Calculations on Zn on C's site in 4H-SiC (P63mc) (4H polytype, hexagonal (h) C site, charge -1, 1 unpaired electron, no free-carrier scattering, 1e20 defects/cm³) with r2SCAN + T-matrix and Boltzmann transport (remark: this method missed its lab check on dopants that give free carriers; the defect's scattering is probably a little low; leaves out scattering by the defect's spin or reorientation; rough, as its electronic state depends on the k-points) yield a lattice thermal conductivity at 300 K (perpendicular to c) of 118 W/(m K) and a lattice thermal conductivity at 300 K (along c) of 119 W/(m K).

With r2SCAN + T-matrix and Boltzmann transport, we obtain for palladium replacing aluminum (PdAl) in sapphire (alumina) (direction-averaged, q = +1, n_def = 1e20 cm⁻³, carrier-phonon scattering not included) (remark: this method missed its lab check on dopants that give free carriers) a lattice thermal conductivity at 300 K (with only the defect's mass change) of 31.0 W/(m K).

Calculations on erbium replacing gallium (ErGa) in rhombohedral indium gallium zinc oxide (R3m) (ordered model, q = 0, defect density 1e20 cm⁻³, orientational average) with HSE06 (partly with r2SCAN force constants) + T-matrix and Boltzmann transport (remark: the same calculation in r2SCAN missed its lab check; the real, disordered material conducts heat much less well) yield a lattice thermal conductivity at 300 K (free paths limited by boundaries to 20 nm) of 5.11 W/(m K), a lattice thermal conductivity at 300 K (free paths limited by boundaries to 100 nm) of 8.58 W/(m K) and a lattice thermal conductivity at 300 K (free paths limited by boundaries to 1000 nm) of 14.3 W/(m K).

Calculations on F on C's site in C (Fd-3m) (charge +1, no free-carrier scattering, 1e20 defects/cm³) with HSE06 (partly with r2SCAN force constants) + T-matrix and Boltzmann transport (remark: the same calculation in r2SCAN missed its lab check on dopants that give free carriers; from a small supercell, whose images affect the defect strongly) yield a lattice thermal conductivity at 300 K (with only the defect's mass change) of 1830 W/(m K) and a lattice thermal conductivity at 300 K (with only the defect's force-constant change) of 695 W/(m K).